Calculated properties

## technetium–rhodium neutral-atom pair in isolation, lowest electronic state found, classical scattering by the repulsive part of the potential, Rh striking Tc at rest, by laboratory energy
scalar-relativistic r2SCAN results
remark: not checked against measurements
−(1/N)(dE/dx)_n at E = 205 eV: 456 eV Å²
−(1/N)(dE/dx)_n at E = 615 eV: 924 eV Å²
−(1/N)(dE/dx)_n at E = 2051 eV: 1830 eV Å²
−(1/N)(dE/dx)_n at E = 6153 eV: 2980 eV Å²

## an isolated pair of neutral Li and C atoms, lowest electronic state found, classical scattering by the repulsive part of the potential, Li striking C at rest, by laboratory energy
scalar-relativistic r2SCAN results
remark: not checked against measurements
−(1/N)(dE/dx)_n at E = 158 eV: 54.6 eV Å²
−(1/N)(dE/dx)_n at E = 473 eV: 70.8 eV Å²
−(1/N)(dE/dx)_n at E = 1578 eV: 74.0 eV Å²
−(1/N)(dE/dx)_n at E = 4733 eV: 56.9 eV Å²

## lithium–bromine neutral-atom pair in isolation, lowest electronic state found, classical scattering by the repulsive part of the potential, Br striking Li at rest, by laboratory energy
scalar-relativistic r2SCAN results
remark: not checked against measurements
−(1/N)(dE/dx)_n at E = 1251 eV: 345 eV Å²
−(1/N)(dE/dx)_n at E = 3754 eV: 518 eV Å²
−(1/N)(dE/dx)_n at E = 12514 eV: 692 eV Å²
−(1/N)(dE/dx)_n at E = 37541 eV: 764 eV Å²

## an isolated pair of neutral Ge and La atoms, lowest electronic state found, classical scattering by the repulsive part of the potential, Ge striking La at rest, by laboratory energy
scalar-relativistic r2SCAN results
remark: not checked against measurements
−(1/N)(dE/dx)_n at E = 152 eV: 346 eV Å²
−(1/N)(dE/dx)_n at E = 457 eV: 639 eV Å²
−(1/N)(dE/dx)_n at E = 1523 eV: 1170 eV Å²
−(1/N)(dE/dx)_n at E = 4569 eV: 1860 eV Å²

## an isolated pair of neutral H and Ag atoms, lowest electronic state found, classical scattering by the repulsive part of the potential, H striking Ag at rest, by laboratory energy
scalar-relativistic r2SCAN results
remark: not checked against measurements
−(1/N)(dE/dx)_n at E = 101 eV: 1.90 eV Å²
−(1/N)(dE/dx)_n at E = 303 eV: 2.85 eV Å²
−(1/N)(dE/dx)_n at E = 1009 eV: 3.48 eV Å²
−(1/N)(dE/dx)_n at E = 3028 eV: 3.33 eV Å²

## zinc–selenium neutral-atom pair in isolation, lowest electronic state found, classical scattering by the repulsive part of the potential, Zn striking Se at rest, by laboratory energy
scalar-relativistic r2SCAN results
remark: not checked against measurements
−(1/N)(dE/dx)_n at E = 183 eV: 332 eV Å²
−(1/N)(dE/dx)_n at E = 548 eV: 635 eV Å²
−(1/N)(dE/dx)_n at E = 1828 eV: 1200 eV Å²
−(1/N)(dE/dx)_n at E = 5484 eV: 1840 eV Å²

## an isolated pair of neutral Cl and Cs atoms, lowest electronic state found, classical scattering by the repulsive part of the potential, Cs striking Cl at rest, by laboratory energy
scalar-relativistic r2SCAN results
remark: not checked against measurements
−(1/N)(dE/dx)_n at E = 475 eV: 785 eV Å²
−(1/N)(dE/dx)_n at E = 1425 eV: 1380 eV Å²
−(1/N)(dE/dx)_n at E = 4749 eV: 2230 eV Å²
−(1/N)(dE/dx)_n at E = 14247 eV: 3220 eV Å²

## an isolated pair of neutral Tc and Pb atoms, lowest electronic state found, classical scattering by the repulsive part of the potential, Pb striking Tc at rest, by laboratory energy
scalar-relativistic r2SCAN results
remark: not checked against measurements
−(1/N)(dE/dx)_n at E = 312 eV: 778 eV Å²
−(1/N)(dE/dx)_n at E = 935 eV: 1500 eV Å²
−(1/N)(dE/dx)_n at E = 3116 eV: 2860 eV Å²
−(1/N)(dE/dx)_n at E = 9349 eV: 4810 eV Å²

## copper–selenium neutral-atom pair in isolation, lowest electronic state found, classical scattering by the repulsive part of the potential, Cu striking Se at rest, by laboratory energy
scalar-relativistic r2SCAN results
remark: not checked against measurements
−(1/N)(dE/dx)_n at E = 180 eV: 321 eV Å²
−(1/N)(dE/dx)_n at E = 541 eV: 620 eV Å²
−(1/N)(dE/dx)_n at E = 1805 eV: 1160 eV Å²
−(1/N)(dE/dx)_n at E = 5414 eV: 1770 eV Å²

## carbon–xenon neutral-atom pair in isolation, lowest electronic state found, classical scattering by the repulsive part of the potential, C striking Xe at rest, by laboratory energy
scalar-relativistic r2SCAN results
remark: not checked against measurements
−(1/N)(dE/dx)_n at E = 109 eV: 53.5 eV Å²
−(1/N)(dE/dx)_n at E = 327 eV: 88.5 eV Å²
−(1/N)(dE/dx)_n at E = 1091 eV: 136 eV Å²
−(1/N)(dE/dx)_n at E = 3274 eV: 175 eV Å²

## gallium–hafnium neutral-atom pair in isolation, lowest electronic state found, classical scattering by the repulsive part of the potential, Hf striking Ga at rest, by laboratory energy
scalar-relativistic r2SCAN results
remark: not checked against measurements
−(1/N)(dE/dx)_n at E = 356 eV: 642 eV Å²
−(1/N)(dE/dx)_n at E = 1068 eV: 1230 eV Å²
−(1/N)(dE/dx)_n at E = 3560 eV: 2330 eV Å²
−(1/N)(dE/dx)_n at E = 10680 eV: 3930 eV Å²

## rhodium–cesium neutral-atom pair in isolation, lowest electronic state found, classical scattering by the repulsive part of the potential, Rh striking Cs at rest, by laboratory energy
scalar-relativistic r2SCAN results
remark: not checked against measurements
−(1/N)(dE/dx)_n at E = 177 eV: 458 eV Å²
−(1/N)(dE/dx)_n at E = 532 eV: 920 eV Å²
−(1/N)(dE/dx)_n at E = 1774 eV: 1750 eV Å²
−(1/N)(dE/dx)_n at E = 5323 eV: 2850 eV Å²

## an isolated pair of neutral Cs and La atoms, lowest electronic state found, classical scattering by the repulsive part of the potential, La striking Cs at rest, by laboratory energy
scalar-relativistic r2SCAN results
remark: not checked against measurements
−(1/N)(dE/dx)_n at E = 205 eV: 700 eV Å²
−(1/N)(dE/dx)_n at E = 614 eV: 1260 eV Å²
−(1/N)(dE/dx)_n at E = 2045 eV: 2230 eV Å²
−(1/N)(dE/dx)_n at E = 6135 eV: 3530 eV Å²

## indium–hafnium neutral-atom pair in isolation, lowest electronic state found, classical scattering by the repulsive part of the potential, In striking Hf at rest, by laboratory energy
scalar-relativistic r2SCAN results
remark: not checked against measurements
−(1/N)(dE/dx)_n at E = 164 eV: 425 eV Å²
−(1/N)(dE/dx)_n at E = 493 eV: 814 eV Å²
−(1/N)(dE/dx)_n at E = 1643 eV: 1570 eV Å²
−(1/N)(dE/dx)_n at E = 4930 eV: 2660 eV Å²

## technetium–hafnium neutral-atom pair in isolation, lowest electronic state found, classical scattering by the repulsive part of the potential, Tc striking Hf at rest, by laboratory energy
scalar-relativistic r2SCAN results
remark: not checked against measurements
−(1/N)(dE/dx)_n at E = 155 eV: 324 eV Å²
−(1/N)(dE/dx)_n at E = 465 eV: 666 eV Å²
−(1/N)(dE/dx)_n at E = 1549 eV: 1330 eV Å²
−(1/N)(dE/dx)_n at E = 4646 eV: 2250 eV Å²

## an isolated pair of neutral Al and Fe atoms, lowest electronic state found, classical scattering by the repulsive part of the potential, Al striking Fe at rest, by laboratory energy
scalar-relativistic r2SCAN results
remark: not checked against measurements
−(1/N)(dE/dx)_n at E = 148 eV: 187 eV Å²
−(1/N)(dE/dx)_n at E = 445 eV: 333 eV Å²
−(1/N)(dE/dx)_n at E = 1483 eV: 520 eV Å²
−(1/N)(dE/dx)_n at E = 4449 eV: 712 eV Å²